r2SCAN shifted to the HSE06 gap run on rhombohedral Cu₄Hf₇S₁₆ (R3m) finished: calculated onset above band gap = 0.12 eV, onset of direct absorption at 10 per μm = 2.32 eV, direct absorption at 589 nm = 7.3 per μm, efficiency of an ideal solar cell 0.5 μm thick by direct absorption = 28.1 %
r2SCAN shifted to the HSE06 gap run on FeU2Se5 (C2/c) finished: calculated onset above band gap = 0.10 eV, onset of direct absorption at 10 per μm = 1.41 eV, direct absorption at 589 nm = 22 per μm, efficiency of an ideal solar cell 0.5 μm thick by direct absorption = 30.0 %
r2SCAN+rVV10 shifted to the HSE06 gap run on orthorhombic HgZnTe₂ (Pmn2₁) finished: calculated onset above band gap = 0.19 eV, onset of direct absorption at 10 per μm = 2.35 eV, direct absorption at 589 nm = 7.8 per μm, efficiency of an ideal solar cell 0.5 μm thick by direct absorption = 26.4 %
r2SCAN+rVV10 shifted to the HSE06 gap run on monoclinic MgHgSe₂ (C2/m) finished: calculated onset above band gap = 0.46 eV, onset of direct absorption at 10 per μm = 3.06 eV, direct absorption at 589 nm = 0.00 per μm, efficiency of an ideal solar cell 0.5 μm thick by direct absorption = 14.0 %
r2SCAN shifted to the HSE06 gap run on tetragonal Zr₃Pd₄Bi₄ (I4̄2m) finished: calculated onset above band gap = 0.72 eV, onset of direct absorption at 10 per μm = 1.41 eV, direct absorption at 589 nm = 61 per μm, efficiency of an ideal solar cell 0.5 μm thick by direct absorption = 9.3 %
r2SCAN+rVV10 shifted to the HSE06 gap run on orthorhombic Ba₃In₂As₄ (Pnnm) finished: calculated onset above band gap = 0.27 eV, onset of direct absorption at 10 per μm = 2.02 eV, direct absorption at 589 nm = 11 per μm, efficiency of an ideal solar cell 0.5 μm thick by direct absorption = 20.9 %
r2SCAN+U shifted to the HSE06 gap run on FeGa2O4 (I41/amd) finished: calculated onset above band gap = 1.66 eV, onset of direct absorption at 10 per μm = 5.55 eV, direct absorption at 589 nm = 0.00 per μm, efficiency of an ideal solar cell 0.5 μm thick by direct absorption = 0.6 %
r2SCAN+rVV10 shifted to the HSE06 gap run on rhombohedral La₇ReCl₁₂ (R3̄) finished: calculated onset above band gap = 0.01 eV, onset of direct absorption at 10 per μm = 0.50 eV, direct absorption at 589 nm = 11 per μm, efficiency of an ideal solar cell 0.5 μm thick by direct absorption = 10.6 %